Simulation summary

We ran DFT (r2SCAN) on SmTaO4 [C2/c] and found that its ρ_calc is 8.51 g/cm³ and its decomposition energy (negative if stable) is -65 meV/atom. When SmTaO4 (C2/c) is measured, the density is 8.55 g/cm³ (X-ray diffraction).
We ran the Bethe-Salpeter equation (on r2SCAN's bands, from G0W0's gap) on CsHF2 [Pmn21] (gap: G0W0) and found that its calculated energy of the lowest optically active exciton (with Eg from G0W0) is 9.26 eV.
We ran r2SCAN+rVV10 on Cs3KHBr5 [P63/m] and found that its ρ_calc is 4.04 g/cm³ and its cohesive energy of the solid is 3.00 eV per atom.
When Ge2(BO3)Br [P321] is calculated with r2SCAN+rVV10, the volume per atom is 16 A^3/atom.